We ran r2SCAN meta-GGA on α-Mg2P2O7 [P21/c] and found that its heat of formation is -2.77 eV per atom.
We ran HSE06 hybrid DFT on rhombohedral CuScTe₂ [R-3m, #166] and found that its heat of formation is -0.85 eV per atom.
We ran r2SCAN meta-GGA on Mo2Ge [P-31m] and found that its heat of formation is 0.40 eV per atom.
We ran DFT (PBEsol) on WCoSi [F-43m] and found that its heat of formation is -0.14 eV per atom.
When tetragonal Pt₃Ni [P4/mmm, #123] is calculated with rSCAN (remark: not the ground state; doubtful), the heat of formation is -0.09 eV per atom.
When Cs2Ba2STe2 [C2/m] is calculated with r2SCAN meta-GGA, the heat of formation is -1.67 eV per atom.
We ran r2SCAN meta-GGA on rhombohedral ZnSiO₃ [R3c, #161] and found that its heat of formation is -2.30 eV per atom. In the lab, ZnSiO3 (phase not stated) shows a formation enthalpy of -294.6 kcal/mol (298 K).
When tetragonal BiPd₁₂Y₂As [I4/mmm, #139] is calculated with r2SCAN meta-GGA, the heat of formation is -0.52 eV per atom.
We ran r2SCAN meta-GGA on rhombohedral Be₂Cd₃Te₅ [R3m, #160] and found that its heat of formation is -0.43 eV per atom.
We ran rev-vdW-DF2 on trigonal Ti₃MoS₄Se₄ [P3m1, #156] and found that its heat of formation is -1.11 eV per atom.
We ran RPA@r²SCAN on orthorhombic CO₂ [Pbcn, #60] and found that its heat of formation is -1.36 eV per atom.
We ran r²SCAN+rVV10 on tetragonal NiSr₂SeO₆ [I4/m, #87] (remark: not the ground state; doubtful: it includes the strain energy of another functional's geometry) and found that its heat of formation is -2.01 eV per atom.
We ran DFT (PBEsol) on C15 Ni₂Hf [Fd-3m, #227] and found that its heat of formation is -0.51 eV per atom.
When cubic Cd₃SbCl₃ [Pm-3m, #221] is calculated with DFT-LDA, the heat of formation is -0.71 eV per atom.
When WAlSe4 [Cmmm] is calculated with r2SCAN meta-GGA, the heat of formation is -0.38 eV per atom.
When In2CuAu3Sn3 [P3m1] is calculated with DFT (PBEsol), the heat of formation is -0.14 eV per atom.